formula & space group & case & functional & remark & bulk modulus [GPa] \\
\hline
CuMn7N2 & P4/mmm & - & MACE-MPA-0 (machine-learned potential) & - & 157 \\
AuSn & Pm-3m & - & PET-OMat-S (machine-learned potential) & - & 73 \\
Al3LaMg4 & P4/mmm & - & DFT-PBEsol & - & 49 \\
AgAlNi2Te4 & I-42m & - & DFT-r2SCAN & - & 61 \\
Mg2Mn2S3Se & R3m & - & PET-OMat-S (machine-learned potential) & not the ground state & 55 \\
RhRuSc4 & I422 & at 4 gigapascals & DFT-r2SCAN & - & 114 \\
KScO2 & P63/mmc & at 10 GPa & DFT-PBEsol & - & 150 \\
Ga2Li2S6Si & Cc & - & MACE-MPA-0+D3(BJ) (machine-learned potential) & - & 39 \\
CoMo5Ta2 & Pmmm & - & PET-OMat-S (machine-learned potential) & - & 227 \\
Ge2Ni7V & I4/mmm & - & MACE-MPA-0 (machine-learned potential) & - & 159 \\
P5SbSr6 & P31m & - & PET-OMat-S (machine-learned potential) & - & 41 \\
AlMo4Sn & I422 & - & MACE-MPA-0 (machine-learned potential) & - & 201 \\
HfN6Y5 & C2/m & - & DFT-PBEsol & - & 188 \\
Y4SeTe5 & C2/m & - & DFT-r2SCAN & - & 34 \\
As3Ga7N3Sb & Imm2 & - & PET-OMAD-S (machine-learned potential) & - & 92 \\
CCoFe2Lu & P4/mmm & - & DFT-PBEsol & doubtful: the cell is unstable against strain in DFT & 210 \\
CuMoZr6 & Pmmm & - & MACE-MPA-0 (machine-learned potential) & - & 102 \\
CaAgAs & P63mc & - & DFT-r2SCAN & - & 56 \\
Rb2Pb3Te5 & C2/m & on the lattice of Rb2Ge3Te5 & PET-MAD-S 1.6 (machine-learned potential) & - & 23 \\
AlLuSe4Zn & I-4 & - & DFT-r2SCAN & - & 33 \\
Zn2Si2P3Sb & C2 & - & DFT-PBEsol & - & 81 \\
Br6CsKRe & F-43m & - & DFT-PBEsol & not the ground state & 13 \\
CsCuO & I4/mmm & - & DFT-r2SCAN & - & 27 \\
VNi7 & P-6m2 & - & DFT-PBEsol & - & 238 \\